Computed values

α-cristobalite SiO2(101) surface with 4.9 single silanol groups/nm², reaction O-SiH3* + AcOH → O-SiH2(OAc)* + H2 (co-reactant's ligand exchange; following O-H* + SiH3(NiPr2) → O-SiH3* + HNiPr2; the grafted Si is bonded to one O of the surface), simulation box cross-sectional area: 1.63 nm2 by HSE06-D3(BJ)//r2SCAN+rVV10 with a ωB97M-V cluster correction (remark: r2SCAN+rVV10 missed its lab check on barriers) → Ea (from the adsorbed state) 1.29 eV, energy of the activated complex with the isolated reactants taken as zero 0.44 eV, Ea,rev (from adsorbed products) 1.59 eV